Simulation summary

Task: estimate the r²SCAN molecular dynamics result for the recoil ejection of HfF2 from the surface of fluorinated monoclinic HfO2(001), with 7.6 bridging F per nm² (kick along the outward normal to the group HfF2 as a whole with ligands that it shared with its neighbours, which has 4 Hf-O and 2 F-Hf bonds to the surface and whose Hf lies 1.13 Å below the highest atom, 1.06 nm² cell at 0 K) (remark: not checked against measurements; may be off, as the trajectory didn't conserve energy well).
Answer: estimated outward kinetic energy of the ejected HfF2O after a recoil of 15.49 eV 0.01 eV

Q: What does HSE06-D3(BJ)//r²SCAN+rVV10 give for the etch step (*O)SiCl3 + HF(g) → *OH + SiCl3F(g) (HF breaking the last Si-O back bond; once the site has reacted with 2 HCl) on (101) surface of α-cristobalite SiO2 with a single-silanol density of 4.9 nm⁻² (1.63 nm² supercell)?
A: The theoretical electronic band gap of the thin slab prior to the step, with surface states included is 7.49 eV, the pre-reaction highest occupied energy level of the slab with respect to vacuum is -8.91 eV, the LUMO level of the slab before the etch step (E_vac = 0) is -1.42 eV, the theoretical band gap Eg of the thin slab after reaction (surface states included, any gas-phase product removed) is 7.77 eV, the E_HOMO of the reacted slab (E_vac = 0, any gas product removed) is -9.15 eV and the slab LUMO energy vs. vacuum after reaction, with any gas-phase product removed is -1.38 eV.

Q: What does PBEsol ΔSCF on r²SCAN geometries give for a Be-on-Si substitution next to a B-on-C substitution (Be(Si)–B(C)) in 4H-silicon carbide (4H polytype, charge -1, on the C site with 4 Si at 1.89 Å and the Si site with 4 C at 1.89 to 1.90 Å, atom: B with 3 Si at 1.92 Å and 1 Be at 2.49 Å, part of the defect) (remark: such values missed their lab check, which had only other elements)?
A: The B 1s XPS chemical shift vs. B on the Si site (q = -1) is -1.95 eV.

Q: What does r²SCAN give for Mg on Hf's site next to interstitial H in HfZrO4 (Pc) (net spin 1 μB at charge -2 and 0 μB at charge -3) (remark: one charge is never the lowest (negative U); the pair isn't bound at some charges; one vibration describes it poorly; the host also self-traps holes; from an extrapolated curve; such barriers missed their lab check, and real ones can be far lower)?
A: The classical barrier to hole trapping by the defect in charge state -3, from configuration-coordinate curves is 0.08 eV and the Marcus hole-capture barrier, q = -3 is 0.00 eV.

Task: estimate the r²SCAN result for chromium disilicide (P6_222) (C40, tension ∥ [2-1-10], all other σij = 0).
Answer: strain perpendicular to both the pulling direction and [0001] at 1% axial extension -0.1 %, strain perpendicular to both the pulling direction and [0001] at 2.5% axial extension -0.2 %, strain perpendicular to both the pulling direction and [0001] at 5% axial extension -0.3 %, strain perpendicular to both the pulling direction and [0001] at 7.5% axial extension -0.4 %, strain perpendicular to both the pulling direction and [0001] at 10% axial extension -0.4 % and strain perpendicular to both the pulling direction and [0001] at 12.5% axial extension -0.4 %

Task: estimate the harmonic transition-state theory on rev-vdW-DF2 result for the elementary step H2O* → OH* + H* on CH3-covered Ru(0001) with 6.9 preadsorbed CH3 per nm² (1.02 nm² surface supercell) (remark: this method missed its lab check on clean surfaces' barriers).
Answer: log10 kf(200 °C) in s⁻¹ 8.6, log10 kf(300 °C) in s⁻¹ 9.3, log10 kf(400 °C) in s⁻¹ 9.8 and log10 kb (s⁻¹ per site, unit coverages) at 300 °C 7.4

Q: What does TASK on r²SCAN geometries give for Se-doped GaP (F-43m, 7.7×10²⁰ cm⁻³, 3.12% of P sites substituted) (neutral dopants arranged periodically, fixed undoped r2SCAN cell, without spin-orbit interaction) (remark: not checked against measurements)?
A: The theoretical undoped host band gap is 2.371 eV.

Q: What does PBEsol give for the band of the bend of NH bonded to two Si (mixed with the antisymmetric Si-N stretch of NH bonded to two Si; the 2nd highest in wavenumber of 3 such; one mode per cell) at the reacting site after the step N-H* + HfI4 → N-HfI3* + HI on β-Si3N4(0001) with 6.0 NH2 and 6.0 NH per nm² (1.5 nm² cell) (remark: not checked against measurements; the product may have lower forms)?
A: The infrared intensity per cell for polarization perpendicular to the surface is 22 km/mol.

Q: What does RPBE//rev-vdW-DF2 give for H transfer to the surface (SiH4* → SiH3* + H*) on the Si-terminated (112) slab of tetragonal MoSi2 with a preadsorbed Cl layer of 4.8 atoms nm⁻² (1.24 nm² surface supercell) (remark: not checked against measurements; the surface itself rearranges; the layer rearranges into a higher form than its reference, and a lower one may exist)?
A: The ΔrE for separately adsorbed species is 0.11 eV.

Task: estimate the PBE0-D3(BJ)//ωB97X-D3(BJ) result for the gas-phase dissociation WCl4(OiPr)2 → WCl4(OiPr) + OiPr (remark: not checked against measurements).
Answer: bond dissociation energy (BDE) at 0 K 2.92 eV

Q: What does PBEsol on rescaled r²SCAN geometries give for a freestanding 1.13-nm-thick (112)-oriented thin film of niobium arsenide (I4_1md) (asymmetric slab of 10 atomic layers, ordered F adlayer (3.2 atoms/nm²) on the Nb-terminated top surface) (remark: functionals differ widely on its moments)?
A: The Fermi-level DOS normalized per conductor atom is 0.621 states/(eV atom).

Q: What does HSE06 give for a C-on-O substitution next to a C-on-O substitution (C(O)–C(O)) in baddeleyite (zirconia) (charge +1, spin 1/2, on the O site with 3 Zr at a mean 2.09 Å and the O site with 3 Zr at a mean 2.09 Å, about C1 symmetry, nucleus: O with 4 Zr at 2.16 to 2.28 Å, 2.97 Å from the atom with the most spin)?
A: The ¹⁷O principal hyperfine coupling constant (smallest in magnitude) is -1.16 MHz, the principal component of A(¹⁷O) with the second-largest magnitude is -1.35 MHz, the principal component of A(¹⁷O) with the largest absolute value is -10.5 MHz and the A_iso^core(¹⁷O) is 2.31 MHz.

Q: What does ωB97M-V//ωB97X-D3(BJ) give for the gas-phase protolysis Rh(C2H4)2Cp + PH3 → Rh(C2H4)2(PH2) + CpH?
A: The Eckart tunneling coefficient of the highest-lying transition state at 100 °C is 2.4, the Eckart tunneling coefficient of the highest-lying transition state at 200 °C is 1.7, the Eckart tunneling coefficient of the highest-lying transition state at 300 °C is 1.4 and the Eckart tunneling coefficient of the highest-lying transition state at 400 °C is 1.3.

Task: estimate the r²SCAN result for bulk diffusion of Nb in fcc Ir (remark: this method missed its lab check).
Answer: diffusion barrier of the Nb_IrV_Ir pair 2.81 eV

Task: estimate the HSE06 result for a Zn-on-Al substitution (Zn(Al)) in magnesium aluminate spinel (Fd-3m) (remark: a lower state may be missing; not checked against measurements).
Answer: ZPL (e⁻ capture at q = 0) 5.78 eV, relaxation energy E_rel (electron capture, initial charge 0) 0.89 eV, average phonon energy ⟨ħω⟩ for electron trapping at a defect of charge 0 79 meV, lower-bound estimate of the Huang–Rhys parameter S for electron trapping in charge state 0 11.3, classical electron capture barrier for charge state 0 6.70 eV and emission peak energy for radiative electron capture in charge state 0 4.89 eV

Q: What does rev-vdW-DF2 give for an ordered monolayer of the carboxylic acid C13H26O2 (R-COOH → RCOO* + H*, R = dodecyl, H* on a surface anion) on unmodified GaN (10-10) surface (Γ = 4.06 molecules nm⁻², 2/cell) (remark: this kind of calculation missed its lab check; such tilts were far too large)?
A: The average cant angle of the tails, measured from the surface normal is 46.5 degrees.

Task: estimate the rev-vdW-DF2//r²SCAN+rVV10 result for the etch step CF3(g) → CF3 (on the site's neighbour Si), with none of the surface's bonds parted (the first reaction of CF3• near the Si-Si back bond of (*Si)2(*SiF)SiF) on F-Si(100) surface (2×1, 1 F on each dimer atom) (1.18 nm² supercell) (remark: r2SCAN+rVV10 missed its lab check on barriers; another bond may react more easily; semilocal DFT tends to lower or remove radicals' barriers).
Answer: forward barrier from the adsorbed state 0.31 eV, transition-state energy relative to the separated reactants 0.10 eV, reverse barrier 0.38 eV and overall barrier height (largest energy of any state relative to any preceding state) 0.31 eV

Task: estimate the HISS result for a N-on-O substitution (N(O)) in quartz-type germanium dioxide (spin-polarized, total moment 1 μB at charge state 0 and 0 μB at charge state -1) (remark: such values missed their lab check).
Answer: vertical photoluminescence energy for electron capture at charge 0 1.32 eV, vertical optical ionization energy, electron to the conduction band, initial charge state -1 3.74 eV, vertical optical emission energy, defect to valence band, charge -1 before capture 3.17 eV and optical ionization energy (vertical) for hole detrapping from charge 0 5.59 eV

Q: What does r²SCAN give for a N-on-O substitution next to a Ga-on-Al substitution (N(O)–Ga(Al)) in θ-alumina (C2/m) (most stable configuration of each charge state) (remark: not checked against measurements)?
A: The E(0/+) - E_VBM is 0.28 eV, the pressure coefficient of the energy separation from the VBM up to the (+1/0) level is -8 meV/GPa and the shift per unit pressure of the (+1/0) trap depth measured from the conduction band edge, EC − ET is 53 meV/GPa.

Q: What does RPBE + harmonic transition-state theory on rescaled r²SCAN geometries and vibrations give for migration of the B interstitial in tungsten (Pm-3n) (remark: the same calculation in r2SCAN missed its lab check on diffusivities)?
A: The log10 diffusivity (m²/s, T = 100 °C) is -15.1, the log10 diffusivity (m²/s, T = 400 °C) is -11.3, the log10 diffusivity (m²/s, T = 800 °C) is -9.6, the effective activation energy of diffusivity, −kB d(ln D)/d(1/T), at 400 °C is 0.63 eV and the log10 of the diffusion pre-exponential factor D0 (m²/s) at 400 °C is -6.6.

Q: What does r²SCAN+rVV10//rev-vdW-DF2 give for H2 on the (211) surface of rhodium precovered with 2.8 CH2CHCH2 species per nm² (1.07 nm² surface supercell) (remark: the same calculation in rev-vdW-DF2 missed its lab check on clean surfaces; an adsorbed state may be short-lived; it may split as it lands; the slab's lower magnetic state isn't used)?
A: The Ead (negative = bound) is -0.49 eV and the adsorption energy difference from the bare surface (positive if weaker) is 0.26 eV.

Task: estimate the HSE06 result for a Zn-on-Mg substitution (Zn(Mg)) in magnesium oxide (Fm-3m) (charge +1, spin 1/2, about D2h symmetry, nucleus: Zn with 6 O at 2.02 to 2.13 Å, part of the defect, 2.02 Å from the atom with the most spin) (remark: the isotropic part lacks core polarization).
Answer: smallest-magnitude principal value of the ⁶⁷Zn hyperfine tensor -50.7 MHz, middle ⁶⁷Zn A-tensor principal value (ordered by magnitude) -80.4 MHz and ⁶⁷Zn principal hyperfine coupling constant (largest in magnitude) -109 MHz

Task: estimate the r²SCAN+rVV10 result for one triplet O2 molecule in Ga2O3 (amorphous) (at one cell's bottleneck, in a ring of 6 Ga and 6 O atoms, centred 1.56 Å from the nearest atom of the undisturbed glass, closest contact O to O 2.32 Å) (remark: a learned potential made the glass; bonds of the glass change; the search can miss sites where the gas takes an electron or reacts).
Answer: hop distance over the barrier 3.2 Å, largest net atomic displacement in the glass network on barrier crossing 0.9 Å, saddle-point energy of that single hop relative to its higher-energy endpoint (lower-precision settings) 0.68 eV and ETS − E(deeper site) for that single hop at coarser settings 0.74 eV

Task: estimate the RPBE//rev-vdW-DF2 result for the Langmuir–Hinshelwood step Co(tmeda)Cl2* + Al* → Co(tmeda)Cl* + AlCl* on Co(0001) (tmeda: tetramethylethylenediamine) (remark: this method puts whole depositions too far uphill; a bond is so stretched that an adsorbate may be little more than its pieces; a pose with a barely broken bond is lower).
Answer: ΔrE for separately adsorbed species -0.95 eV

Q: What does r²SCAN give for interstitial H in amorphous Ga-Sn oxide (Ga:Sn = 1:1) (charge -1, with H bonded to Ga at 1.59 Å, Ga at 1.70 Å, and 2.35 Å from the nearest O) (remark: a learned potential made the glass; this method's wavenumbers just missed their lab check)?
A: The ω_max of H (harmonic) is 2128 cm⁻¹ and the net charge on H by Bader partitioning is -0.46 e.

Q: What does DD-PBE0 on HSE06 geometries give for a Ti-on-Al substitution (Ti(Al)) in 2H-aluminum nitride (charge 0, spin 1/2, about Cs symmetry, nucleus: Ti with 4 N at 1.96 to 2.06 Å, part of the defect and with the most spin) (remark: transition-metal guests' couplings missed their lab check; much of the isotropic part may be the PAW potential's error; the orbital term is left out, and may be large)?
A: The A_iso(⁴⁷Ti) is 35.6 MHz.